{"compound": "SrCu2Sn2", "space_group": "I4/mmm", "method": "DFT-r2SCAN", "volumetric mass density [g/cm^3]": 6.68, "cohesive energy E_c [eV per atom]": 3.57, "electronic density of states at the Fermi level N(E_F) [per eV per atom]": 0.31}
{"compound": "Pb2PaO4Cl", "space_group": "P4/mmm", "method": "r2SCAN+rVV10", "volumetric mass density [g/cm^3]": 9.15, "cohesive energy E_c [eV per atom]": 5.78}
{"compound": "Mn2C", "space_group": "Pnnm", "method": "DFT-r2SCAN", "volumetric mass density [g/cm^3]": 6.39, "energy relative to the most stable decomposition products [meV per atom]": -14, "cohesive energy E_c [eV per atom]": 4.77, "electronic density of states at the Fermi level N(E_F) [per eV per atom]": 0.45}
{"compound": "Cs3Sb2Cl9 (cesium antimony chloride)", "space_group": "R3m", "method": "r2SCAN+rVV10", "volumetric mass density [g/cm^3]": 3.63, "energy relative to the most stable decomposition products [meV per atom]": 11, "cohesive energy E_c [eV per atom]": 3.12}
{"compound": "CuScW2O8", "space_group": "P-1", "method": "DFT-r2SCAN", "volumetric mass density [g/cm^3]": 7.02, "energy relative to the most stable decomposition products [meV per atom]": 28, "cohesive energy E_c [eV per atom]": 6.27}
{"compound": "LaTiSbO6", "space_group": "C2", "method": "DFT-r2SCAN", "volumetric mass density [g/cm^3]": 5.58, "cohesive energy E_c [eV per atom]": 5.98}
{"compound": "BaAgCuS2", "space_group": "I-4m2", "method": "DFT-r2SCAN", "volumetric mass density [g/cm^3]": 5.89, "energy relative to the most stable decomposition products [meV per atom]": 92, "cohesive energy E_c [eV per atom]": 3.96}
{"compound": "GeSb4Te4", "space_group": "P-3m1", "method": "vdW-DF3-opt2", "volumetric mass density [g/cm^3]": 6.39, "energy relative to the most stable decomposition products [meV per atom]": 7, "electronic density of states at the Fermi level N(E_F) [per eV per atom]": 0.03, "lab value": "GeSb4Te4 (trigonal): density 6.507 g/cm³ (calculated from X-ray cell)"}
{"compound": "Na2Cu2ZrS4", "space_group": "C2/m", "method": "DFT-r2SCAN", "volumetric mass density [g/cm^3]": 3.91, "energy relative to the most stable decomposition products [meV per atom]": -2, "cohesive energy E_c [eV per atom]": 4.27}
{"compound": "Rb2Ag3Au2", "space_group": "R-3m", "method": "DFT-r2SCAN", "volumetric mass density [g/cm^3]": 7.34, "cohesive energy E_c [eV per atom]": 2.53, "electronic density of states at the Fermi level N(E_F) [per eV per atom]": 0.25}
{"compound": "KNiCoSe2", "space_group": "I-4m2", "method": "DFT-r2SCAN", "volumetric mass density [g/cm^3]": 5.03, "electronic density of states at the Fermi level N(E_F) [per eV per atom]": 0.41}
{"compound": "Ga(OH)F2", "space_group": "C2/c", "method": "r2SCAN+rVV10", "volumetric mass density [g/cm^3]": 4.62, "energy relative to the most stable decomposition products [meV per atom]": -23, "cohesive energy E_c [eV per atom]": 4.28}
{"compound": "RbNa5Se3", "space_group": "P-3m1", "method": "DFT-r2SCAN", "volumetric mass density [g/cm^3]": 2.81, "energy relative to the most stable decomposition products [meV per atom]": 42, "cohesive energy E_c [eV per atom]": 2.76}
{"compound": "BaFeO3", "space_group": "Pnnm", "method": "r2SCAN+U", "volumetric mass density [g/cm^3]": 5.94, "lab value": "BaFeO3 (perovskite type): density 6.303 g/cm³ (X-ray cell volume)"}
{"compound": "TiVIn2", "space_group": "P4/mmm", "system": "without spin polarization", "method": "DFT-r2SCAN", "volumetric mass density [g/cm^3]": 7.58, "cohesive energy E_c [eV per atom]": 3.59, "electronic density of states at the Fermi level N(E_F) [per eV per atom]": 0.573}
{"compound": "K2PdSb2", "space_group": "Cmcm", "method": "r2SCAN+rVV10", "volumetric mass density [g/cm^3]": 4.67, "energy relative to the most stable decomposition products [meV per atom]": 125, "cohesive energy E_c [eV per atom]": 2.82, "electronic density of states at the Fermi level N(E_F) [per eV per atom]": 0.40}
{"compound": "BaSrMo2O6", "space_group": "P4/mmm", "method": "DFT-r2SCAN", "volumetric mass density [g/cm^3]": 6.56, "cohesive energy E_c [eV per atom]": 5.85, "electronic density of states at the Fermi level N(E_F) [per eV per atom]": 0.34}
{"compound": "Na2BaSnS4", "space_group": "I-42m", "method": "r2SCAN+rVV10", "volumetric mass density [g/cm^3]": 3.42, "cohesive energy E_c [eV per atom]": 3.94, "lab value": "Na2BaSnS4 (tetragonal, I-42d): density 3.498 g/cm³ (single crystal, calculated from X-ray cell)"}
{"compound": "Cu6S5", "space_group": "P-3m1", "method": "DFT-r2SCAN", "volumetric mass density [g/cm^3]": 5.06, "energy relative to the most stable decomposition products [meV per atom]": 109, "cohesive energy E_c [eV per atom]": 3.64, "electronic density of states at the Fermi level N(E_F) [per eV per atom]": 0.53}
{"compound": "LiCuSe", "space_group": "P6_3mc", "method": "DFT-PBE", "volumetric mass density [g/cm^3]": 5.17, "energy relative to the most stable decomposition products [meV per atom]": 45, "cohesive energy E_c [eV per atom]": 3.23}
{"compound": "Al(N3)3 (aluminum azide)", "space_group": "R-3", "method": "DFT-r2SCAN", "volumetric mass density [g/cm^3]": 1.26, "energy relative to the most stable decomposition products [meV per atom]": 569, "cohesive energy E_c [eV per atom]": 4.44}
{"compound": "SrRuOF4", "space_group": "C2/c", "method": "DFT-r2SCAN", "volumetric mass density [g/cm^3]": 4.24, "cohesive energy E_c [eV per atom]": 4.80}
{"compound": "LiCu2Al", "space_group": "Fm-3m", "method": "DFT-PBE", "volumetric mass density [g/cm^3]": 5.22, "energy relative to the most stable decomposition products [meV per atom]": -27, "cohesive energy E_c [eV per atom]": 3.25, "electronic density of states at the Fermi level N(E_F) [per eV per atom]": 0.28}
{"compound": "CaMnBi2", "space_group": "P4/nmm", "method": "r2SCAN+rVV10", "volumetric mass density [g/cm^3]": 7.71, "energy relative to the most stable decomposition products [meV per atom]": -24, "cohesive energy E_c [eV per atom]": 3.21, "electronic density of states at the Fermi level N(E_F) [per eV per atom]": 0.23}